acid hydrolysis of the Si–N bond in the silicon nitride cluster model Si(NH2)3-NH2 by H3O⁺ in aqueous solution, without additional explicit water molecules, etchant 1 mol L⁻¹, associative route; ωB97M-V/SMD//B3LYP-D4 (remark: this method missed its lab check; with so few waters the barrier may be far off; ωB97M-V's Si-N barriers are far below those from measured etch rates); gas-phase electronic energy term in the Gibbs free energy barrier ΔG‡ at 25 °C: 29.7 kJ/mol; implicit solvation contribution to the free energy barrier at 25 °C: 25.5 kJ/mol; zero-point vibrational energy (ZPVE) contribution to the Gibbs energy of activation at 25 °C: -3.2 kJ/mol; thermal enthalpy term in the activation free energy at 25 °C: -5.8 kJ/mol; −TΔS‡ at 25 °C: 16.0 kJ/mol
Si-H bond breaking of SiH2(GeH3)-H, modeling SiGe, by water with the help of NH3 in aqueous medium, 3 extra explicit H2O, [etchant] = 1 M, associative pathway; ωB97M-V/SMD//B3LYP-D4 (remark: this method missed its lab check); gas-phase electronic energy term in the Gibbs free energy barrier ΔG‡ at 25 °C: 33.3 kJ/mol; implicit solvation contribution to the free energy barrier at 25 °C: 15.6 kJ/mol; zero-point vibrational energy (ZPVE) contribution to the Gibbs energy of activation at 25 °C: -2.0 kJ/mol; thermal enthalpy term in the activation free energy at 25 °C: -1.5 kJ/mol; −TΔS‡ at 25 °C: 52.4 kJ/mol
solution-phase Si-Si bond oxidation of SiF3-SiH2F (Si cluster model, oxidizer: H2O2, solvent: water), 3 additional explicit water molecules, 1 M etchant, stepwise oxidation; ωB97M-V/SMD//B3LYP-D4 (remark: this method missed its lab check); gas-phase electronic energy term in the Gibbs free energy barrier ΔG‡ at 25 °C: -30.0 kJ/mol; implicit solvation contribution to the free energy barrier at 25 °C: 13.5 kJ/mol; zero-point vibrational energy (ZPVE) contribution to the Gibbs energy of activation at 25 °C: 1.2 kJ/mol; thermal enthalpy term in the activation free energy at 25 °C: -1.4 kJ/mol; −TΔS‡ at 25 °C: 55.7 kJ/mol
Si–O scission in Si(OH)3-OH(aq) by F⁻(aq), 2 extra explicit H2O, [etchant] = 1 M, associative pathway; ωB97M-V/SMD//B3LYP-D4 (remark: this method missed its lab check); gas-phase electronic energy term in the Gibbs free energy barrier ΔG‡ at 25 °C: 59.6 kJ/mol; implicit solvation contribution to the free energy barrier at 25 °C: 8.1 kJ/mol; zero-point vibrational energy (ZPVE) contribution to the Gibbs energy of activation at 25 °C: -5.1 kJ/mol; thermal enthalpy term in the activation free energy at 25 °C: -1.8 kJ/mol; −TΔS‡ at 25 °C: 4.0 kJ/mol
the aqueous cleavage of the Si-Si bond of Si(OH)-Si at a corner of a ten-atom cage cut from silicon and capped with H, as on a (111) face (a cluster model of silicon) by OH⁻ with N(CH3)4⁺, 3 further explicit waters, etchant at 1 mol/L, its parts already together, direct path with no adduct; ωB97M-V/SMD//B3LYP-D4 (remark: this method missed its lab check; a lower path may exist); gas-phase electronic energy term in the Gibbs free energy barrier ΔG‡ at 25 °C: 63.7 kJ/mol; implicit solvation contribution to the free energy barrier at 25 °C: 8.2 kJ/mol; zero-point vibrational energy (ZPVE) contribution to the Gibbs energy of activation at 25 °C: -9.9 kJ/mol; thermal enthalpy term in the activation free energy at 25 °C: -4.7 kJ/mol; −TΔS‡ at 25 °C: 10.8 kJ/mol
HF2⁻-induced splitting of Sn(OH)3-OSn(OH)3 (SnO2 model cluster) at its Sn–O bond under aqueous conditions, extra explicit waters: 2, etchant: 1 M, path: new group binds to the metal first; ωB97M-V/SMD//B3LYP-D4 (remark: this method missed its lab check; the metal has fewer neighbors than in many solids, so may react far more easily than its film; the metal may hold too few waters; ωB97M-V's barriers on metals are below measured ones; forms with a further bridge, which can be much lower, were left out); gas-phase electronic energy term in the Gibbs free energy barrier ΔG‡ at 25 °C: 27.7 kJ/mol; implicit solvation contribution to the free energy barrier at 25 °C: 23.6 kJ/mol; zero-point vibrational energy (ZPVE) contribution to the Gibbs energy of activation at 25 °C: 1.4 kJ/mol; thermal enthalpy term in the activation free energy at 25 °C: -0.7 kJ/mol; −TΔS‡ at 25 °C: 1.0 kJ/mol
Zr–N bond-breaking step in wet etching of surface-oxidized zirconium nitride by aqueous HF with H3O⁺ (Zr(OH)3-NHZr(OH)3 cluster), 3 extra explicit H2O, [preassociated etchant] = 1 M, via initial coordination of the entering group to the metal; ωB97M-V/SMD//B3LYP-D4 (remark: this method missed its lab check; the metal has fewer neighbors than in many solids, so may react far more easily than its film; the metal may hold too few waters; ωB97M-V's barriers on metals are below measured ones; forms with a further bridge, which can be much lower, were left out); gas-phase electronic energy term in the Gibbs free energy barrier ΔG‡ at 25 °C: 87.1 kJ/mol; implicit solvation contribution to the free energy barrier at 25 °C: -33.1 kJ/mol; zero-point vibrational energy (ZPVE) contribution to the Gibbs energy of activation at 25 °C: -2.7 kJ/mol; thermal enthalpy term in the activation free energy at 25 °C: -0.4 kJ/mol; −TΔS‡ at 25 °C: 0.8 kJ/mol
HF2⁻-induced splitting of ScCl2(H2O)-NHSc(OH)2(H2O) (ScN model cluster) at its Sc–N bond under aqueous conditions, extra explicit waters: 3, etchant: 1 M, path: new group binds to the metal first; ωB97M-V/SMD//B3LYP-D4 (remark: this method missed its lab check; rough, as its top isn't a saddle; the metal has fewer neighbors than in many solids, so may react far more easily than its film; the metal may hold too few waters; ωB97M-V's barriers on metals are below measured ones; forms with a further bridge, which can be much lower, were left out); gas-phase electronic energy term in the Gibbs free energy barrier ΔG‡ at 25 °C: 72.9 kJ/mol; implicit solvation contribution to the free energy barrier at 25 °C: -4.6 kJ/mol; zero-point vibrational energy (ZPVE) contribution to the Gibbs energy of activation at 25 °C: -7.3 kJ/mol; thermal enthalpy term in the activation free energy at 25 °C: -1.3 kJ/mol; −TΔS‡ at 25 °C: 1.1 kJ/mol
aqueous cleavage of the Si-O bond of Si(OH)3-OH by water (helped by acetic acid), 3 extra explicit H2O, [etchant] = 1 M, associative pathway; ωB97M-V/SMD//B3LYP-D4 (remark: this method missed its lab check); gas-phase electronic energy term in the Gibbs free energy barrier ΔG‡ at 25 °C: 7.7 kJ/mol; implicit solvation contribution to the free energy barrier at 25 °C: 14.6 kJ/mol; zero-point vibrational energy (ZPVE) contribution to the Gibbs energy of activation at 25 °C: -2.0 kJ/mol; thermal enthalpy term in the activation free energy at 25 °C: -2.5 kJ/mol; −TΔS‡ at 25 °C: 55.0 kJ/mol
Si–Si scission by aqueous HF/H3O⁺ in SiH(OH)2-SiH3 (Si cluster model), associative mechanism, 3 additional explicit waters, preformed etchant complex at 1 mol/L; ωB97M-V/SMD//B3LYP-D4 (remark: this method missed its lab check); gas-phase electronic energy term in the Gibbs free energy barrier ΔG‡ at 25 °C: 119.8 kJ/mol; implicit solvation contribution to the free energy barrier at 25 °C: -95.3 kJ/mol; zero-point vibrational energy (ZPVE) contribution to the Gibbs energy of activation at 25 °C: 20.2 kJ/mol; thermal enthalpy term in the activation free energy at 25 °C: -0.7 kJ/mol; −TΔS‡ at 25 °C: 53.4 kJ/mol
reaction of In(OH)2(H2O)-OSn(OH)3 with HCl in water breaking the In-O bond (cluster model of an In, Ga, Zn or Sn oxide such as IGZO or ITO), 3 extra explicit H2O, [preassociated etchant] = 1 M, via initial coordination of the entering group to the metal; ωB97M-V/SMD//B3LYP-D4 (remark: this method missed its lab check; the metal has fewer neighbors than in many solids, so may react far more easily than its film; the metal may hold too few waters; ωB97M-V's barriers on metals are below measured ones; forms with a further bridge, which can be much lower, were left out); gas-phase electronic energy term in the Gibbs free energy barrier ΔG‡ at 25 °C: -16.1 kJ/mol; implicit solvation contribution to the free energy barrier at 25 °C: 55.8 kJ/mol; zero-point vibrational energy (ZPVE) contribution to the Gibbs energy of activation at 25 °C: 3.5 kJ/mol; thermal enthalpy term in the activation free energy at 25 °C: -5.1 kJ/mol; −TΔS‡ at 25 °C: 10.4 kJ/mol
aqueous Ga-As scission with HBr as the etching species (GaCl2(H2O)-AsH2 cluster for GaAs), 3 extra explicit H2O, [preassociated etchant] = 1 M, via initial coordination of the entering group to the metal; ωB97M-V/SMD//B3LYP-D4 (remark: this method missed its lab check; the metal has fewer neighbors than in many solids, so may react far more easily than its film; the metal may hold too few waters; ωB97M-V's barriers on metals are below measured ones); gas-phase electronic energy term in the Gibbs free energy barrier ΔG‡ at 25 °C: 34.0 kJ/mol; implicit solvation contribution to the free energy barrier at 25 °C: 20.3 kJ/mol; zero-point vibrational energy (ZPVE) contribution to the Gibbs energy of activation at 25 °C: -11.2 kJ/mol; thermal enthalpy term in the activation free energy at 25 °C: -1.2 kJ/mol; −TΔS‡ at 25 °C: 3.0 kJ/mol
the aqueous cleavage of the Ge-H bond of Ge(SiH3)3-H (a cluster model of SiGe) by NH2O⁻, 3 further explicit waters, etchant at 1 mol/L, associative path; ωB97M-V/SMD//B3LYP-D4 (remark: this method missed its lab check; ωB97M-V's barriers for Ge and SiGe are far above those from measured etch rates); gas-phase electronic energy term in the Gibbs free energy barrier ΔG‡ at 25 °C: 31.2 kJ/mol; implicit solvation contribution to the free energy barrier at 25 °C: 42.2 kJ/mol; zero-point vibrational energy (ZPVE) contribution to the Gibbs energy of activation at 25 °C: -2.7 kJ/mol; thermal enthalpy term in the activation free energy at 25 °C: 0.3 kJ/mol; −TΔS‡ at 25 °C: 55.1 kJ/mol
the aqueous cleavage of the Si-Ge bond of Si(OH)3-GeH3 (a cluster model of SiGe) by acid hydrolysis with H3O⁺, 3 further explicit waters, etchant at 1 mol/L, associative path; ωB97M-V/SMD//B3LYP-D4 (remark: this method missed its lab check; probably too high, as the hydronium must stay beside the bond; ωB97M-V's barriers for Ge and SiGe are far above those from measured etch rates); gas-phase electronic energy term in the Gibbs free energy barrier ΔG‡ at 25 °C: 198.9 kJ/mol; implicit solvation contribution to the free energy barrier at 25 °C: -142.5 kJ/mol; zero-point vibrational energy (ZPVE) contribution to the Gibbs energy of activation at 25 °C: 10.1 kJ/mol; thermal enthalpy term in the activation free energy at 25 °C: -6.4 kJ/mol; −TΔS‡ at 25 °C: 64.4 kJ/mol
aqueous Sn-O scission with HF as the etching species (Sn(OH)2F-OSn(OH)3 cluster for SnO2), extra explicit waters: 3, etchant: 1 M, path: new group binds to the metal first; ωB97M-V/SMD//B3LYP-D4 (remark: this method missed its lab check; the metal has fewer neighbors than in many solids, so may react far more easily than its film; the metal may hold too few waters; ωB97M-V's barriers on metals are below measured ones; forms with a further bridge, which can be much lower, were left out); gas-phase electronic energy term in the Gibbs free energy barrier ΔG‡ at 25 °C: 58.4 kJ/mol; implicit solvation contribution to the free energy barrier at 25 °C: -4.0 kJ/mol; zero-point vibrational energy (ZPVE) contribution to the Gibbs energy of activation at 25 °C: -0.6 kJ/mol; thermal enthalpy term in the activation free energy at 25 °C: -1.3 kJ/mol; −TΔS‡ at 25 °C: 1.6 kJ/mol
wet chemical oxidation of the Si-Si bond in silicon (cluster model Si(SiH3)F2-SiH3) by aqueous HO2⁻, 6 additional explicit water molecules, 1 M etchant, stepwise oxidation; ωB97M-V/SMD//B3LYP-D4 (remark: this method missed its lab check; another of the molecules may react from a side branch more easily); gas-phase electronic energy term in the Gibbs free energy barrier ΔG‡ at 25 °C: 42.2 kJ/mol; implicit solvation contribution to the free energy barrier at 25 °C: -2.9 kJ/mol; zero-point vibrational energy (ZPVE) contribution to the Gibbs energy of activation at 25 °C: -7.2 kJ/mol; thermal enthalpy term in the activation free energy at 25 °C: 1.0 kJ/mol; −TΔS‡ at 25 °C: -2.7 kJ/mol
OH⁻-induced splitting of SiF3-OSi(OH)3 (SiO2 model cluster) at its Si–O bond under aqueous conditions, without additional explicit water molecules, etchant 1 mol L⁻¹, associative route; ωB97M-V/SMD//B3LYP-D4 (remark: this method missed its lab check; with so few waters the barrier may be far off); gas-phase electronic energy term in the Gibbs free energy barrier ΔG‡ at 25 °C: 81.0 kJ/mol; implicit solvation contribution to the free energy barrier at 25 °C: 13.4 kJ/mol; zero-point vibrational energy (ZPVE) contribution to the Gibbs energy of activation at 25 °C: -5.6 kJ/mol; thermal enthalpy term in the activation free energy at 25 °C: 0.5 kJ/mol; −TΔS‡ at 25 °C: -2.6 kJ/mol
Ge(OH)3-OSiH3 + F⁻(aq) (Ge–O cleavage, SiGe oxide cluster model), without additional explicit water molecules, etchant 1 mol L⁻¹, associative route; ωB97M-V/SMD//B3LYP-D4 (remark: this method missed its lab check; with so few waters the barrier may be far off); gas-phase electronic energy term in the Gibbs free energy barrier ΔG‡ at 25 °C: 53.0 kJ/mol; implicit solvation contribution to the free energy barrier at 25 °C: 23.8 kJ/mol; zero-point vibrational energy (ZPVE) contribution to the Gibbs energy of activation at 25 °C: -3.9 kJ/mol; thermal enthalpy term in the activation free energy at 25 °C: -1.3 kJ/mol; −TΔS‡ at 25 °C: 0.8 kJ/mol
wet-chemical oxidation of the Ge-Ge bond in the SiGe model cluster Ge(SiH3)2(OH)-GeH3 by aqueous peracetic acid, 3 extra explicit waters, c(etchant) = 1 mol/L, oxidation in one step; ωB97M-V/SMD//B3LYP-D4 (remark: this method missed its lab check; ωB97M-V's barriers for Ge and SiGe are far above those from measured etch rates); gas-phase electronic energy term in the Gibbs free energy barrier ΔG‡ at 25 °C: 47.0 kJ/mol; zero-point vibrational energy (ZPVE) contribution to the Gibbs energy of activation at 25 °C: 2.2 kJ/mol; thermal enthalpy term in the activation free energy at 25 °C: -0.8 kJ/mol
HF-induced splitting of GaCl2(H2O)-NHGa(OH)2(H2O) (GaN model cluster) at its Ga–N bond with H3O⁺ as co-reactant under aqueous conditions, 3 extra explicit H2O, [preassociated etchant] = 1 M, via initial coordination of the entering group to the metal; ωB97M-V/SMD//B3LYP-D4 (remark: this method missed its lab check; the metal has fewer neighbors than in many solids, so may react far more easily than its film; the metal may hold too few waters; ωB97M-V's barriers on metals are below measured ones; forms with a further bridge, which can be much lower, were left out); gas-phase electronic energy term in the Gibbs free energy barrier ΔG‡ at 25 °C: 116.4 kJ/mol; implicit solvation contribution to the free energy barrier at 25 °C: -53.0 kJ/mol; zero-point vibrational energy (ZPVE) contribution to the Gibbs energy of activation at 25 °C: -3.9 kJ/mol; thermal enthalpy term in the activation free energy at 25 °C: -3.0 kJ/mol; −TΔS‡ at 25 °C: 7.2 kJ/mol
the aqueous cleavage of the Al-O bond of [Al(OH)3-OSi(OH)3]⁻ (a cluster model of a silicate of Al) by H2O2 (keeping its O-O bond), 3 further explicit waters, etchant at 1 mol/L, a path on which the metal first binds the new group; ωB97M-V/SMD//B3LYP-D4 (remark: this method missed its lab check; the metal has fewer neighbors than in many solids, so may react far more easily than its film; the metal may hold too few waters; ωB97M-V's barriers on metals are below measured ones; forms with a further bridge, which can be much lower, were left out); gas-phase electronic energy term in the Gibbs free energy barrier ΔG‡ at 25 °C: 71.1 kJ/mol; implicit solvation contribution to the free energy barrier at 25 °C: 3.2 kJ/mol; zero-point vibrational energy (ZPVE) contribution to the Gibbs energy of activation at 25 °C: -8.0 kJ/mol; thermal enthalpy term in the activation free energy at 25 °C: -5.4 kJ/mol; −TΔS‡ at 25 °C: 11.6 kJ/mol
Ge-O bond cleavage of cluster Ge(SiH3)3-OH (modelling SiGe) by aqueous OH⁻, 3 extra explicit H2O, [etchant] = 1 M, associative pathway; ωB97M-V/SMD//B3LYP-D4 (remark: this method missed its lab check); gas-phase electronic energy term in the Gibbs free energy barrier ΔG‡ at 25 °C: -85.6 kJ/mol; implicit solvation contribution to the free energy barrier at 25 °C: 55.3 kJ/mol; zero-point vibrational energy (ZPVE) contribution to the Gibbs energy of activation at 25 °C: 2.7 kJ/mol; thermal enthalpy term in the activation free energy at 25 °C: -2.3 kJ/mol; −TΔS‡ at 25 °C: 58.8 kJ/mol
the aqueous cleavage of the Si-N bond of Si(CH3)3-NHSiH3 (a cluster model of SiCN) by F⁻ with NH4⁺, 3 further explicit waters, etchant at 1 mol/L, its parts already together, associative path; ωB97M-V/SMD//B3LYP-D4 (remark: this method missed its lab check; ωB97M-V's Si-N barriers are far below those from measured etch rates); gas-phase electronic energy term in the Gibbs free energy barrier ΔG‡ at 25 °C: 71.7 kJ/mol; implicit solvation contribution to the free energy barrier at 25 °C: -50.5 kJ/mol; zero-point vibrational energy (ZPVE) contribution to the Gibbs energy of activation at 25 °C: 1.8 kJ/mol; thermal enthalpy term in the activation free energy at 25 °C: 4.8 kJ/mol; −TΔS‡ at 25 °C: 42.4 kJ/mol
aqueous reaction in which the ClO⁻ anion oxidizes the germanium–silicon bond of the SiGe model cluster GeH2(OH)-SiH3, 3 additional explicit water molecules, 1 M etchant, stepwise oxidation; ωB97M-V/SMD//B3LYP-D4 (remark: this method missed its lab check; only the oxidant's O transfer was searched, and its Cl transfer may be much faster; ωB97M-V's barriers for Ge and SiGe are far above those from measured etch rates); gas-phase electronic energy term in the Gibbs free energy barrier ΔG‡ at 25 °C: -69.2 kJ/mol; implicit solvation contribution to the free energy barrier at 25 °C: 46.4 kJ/mol; zero-point vibrational energy (ZPVE) contribution to the Gibbs energy of activation at 25 °C: 11.7 kJ/mol; thermal enthalpy term in the activation free energy at 25 °C: -3.2 kJ/mol; −TΔS‡ at 25 °C: 59.9 kJ/mol